Calculated properties

With HSE06+BSE, we obtain for zircon-type LaVO4 (remark: doubtful) a binding energy of the lowest direct exciton of 1.044 eV, an energy of the lowest bright exciton of 3.957 eV and a refractive index at 589 nm with excitons of 2.116.

Calculations on C2H3AgClN in P21/m, #11 (P = 6 GPa) with r²SCAN+D3(BJ) (remark: without LO-TO splitting) yield a highest zone-center phonon of 3148 cm⁻¹.